Simulation summary

- HfSnTe4 (space group Cmc21): HSE06 hybrid DFT calculated monolayer energy gap 1.21 eV
- AgRe2O8 (space group P-1): HSE06 hybrid DFT calculated monolayer energy gap 2.17 eV